Simulation summary

* C3HfMoTa in #164: DFT-r2SCAN atomic volume 11 Å³ per atom